Computed values

- single Mn adatom on clean NiSi(010) (Pnma setting with b as the shortest axis): r2SCAN+rVV10 (remark: the thin slab distorts; the surface is metastable, as it has a lower form) distance to the nearest Si atom (at the easiest hop's saddle) 2.37 Å, height above the clean surface's outermost atom (at the easiest hop's saddle) 1.47 Å, Bader charge (at the easiest hop's saddle) 0.58 e, magnitude of its Hirshfeld spin moment (at the easiest hop's saddle) 4.60 μB